Calculated properties

| crystal | space group | functional | V/N [Å^3/atom] |
|---|---|---|---|
| NiCu2Al | I4/mmm | MACE-MPA-0 (machine-learned potential) | 12.0 |